Calculated properties

With r2SCAN+rVV10, we obtain for the reaction Ta-O + H2O → Ta-OH + H-O of one molecule with one Ta-O bond in vitreous Ta₂O₅ (at one 1.92 Å bond picked for a low product, with the attacked Ta bonded to 6 O, and the leaving O to 2 Ta at an angle of 143° to the bond, before the molecule comes) (remark: a learned potential made the glass) a partial charge of the attacked tantalum from Bader analysis of 2.99 e and an atoms-in-molecules (AIM) net charge of the leaving oxygen of -1.19 e.